Simulation summary

HSE06 run on InAl₃P₃Sb (Pmm2, #25), on the lattice of GaAl3P3Sb finished: computed band gap = 1.38 eV
r²SCAN run on GaAl2BP4 (R3m), -1.2% biaxial strain in the (0001) plane finished: computed band gap = 1.28 eV